Simulation summary

vdW-DF2 run on CaZrCu2 (P4/mmm, #123), Cu_Zr (q = 0), 32-atom cell, from the pure elements (remark: doubtful: it includes the strain energy of another functional's geometry) finished: formation energy = 0.3 eV
optB86b-vdW run on Cd6S5Se (C222, #21), Se_S (q = 0) (site 2 of 3), 24-atom cell, from the pure elements (remark: doubtful: it includes the strain energy of another functional's geometry) finished: formation energy = 0.3 eV
mBEEF run on Mg5PdAl (P4/mmm), neutral Pd-on-Al antisite, 56-atom cell, from the pure elements (remark: doubtful: it includes the strain energy of another functional's geometry) finished: formation energy = -1.6 eV
PBEsol run on VNiP (P-62m, #189), neutral vanadium antisite on the P site (9-fold site), 27-atom cell, from the pure elements finished: formation energy = 3.5 eV
r²SCAN run on Cd5ZnS2Te4 (P3m1, #156), Cd_i (q = 0), 48-atom cell, from the pure elements finished: formation energy = 1.9 eV
r2SCAN+D3(BJ) run on GaAl4P4As (Cm), neutral Ga interstitial, 30-atom cell, from the pure elements (remark: doubtful: it includes the strain energy of another functional's geometry) finished: formation energy = 3.8 eV
PET-OMAD-S (machine-learned potential) run on ordered Hf1.5Ti0.5N (Amm2, #38), V_Hf (q = 0) (site 1 of 2), 24-atom cell, from the pure elements finished: formation energy = 3.1 eV
PBEsol run on Sc4GaTe2Se (P2/m), neutral Te vacancy (site 1 of 2), 32-atom cell, from the pure elements finished: formation energy = 3.5 eV
r²SCAN run on RuPt4NiGe4 (Amm2), neutral Ge vacancy (next to 6 Pt and 1 Ru), 30-atom cell, from the pure elements finished: formation energy = 2.5 eV
SevenNet-0+D3(BJ) (machine-learned potential) run on Au4FBr3 (Cmm2, #35), V_F (q = 0), 32-atom cell, from the pure elements finished: formation energy = 2.3 eV
rVV10 run on Sn2PtS2Se4 (P3m1, #156), V_S (q = 0) (next to 3 Sn), 36-atom cell, from the pure elements finished: formation energy = 1.3 eV
N12 run on Sr2RuAlO6 (Fm-3m, #225), V_Al (q = 0), 40-atom cell, from the pure elements (remark: not the ground state; doubtful: it includes the strain energy of another functional's geometry) finished: formation energy = 8.8 eV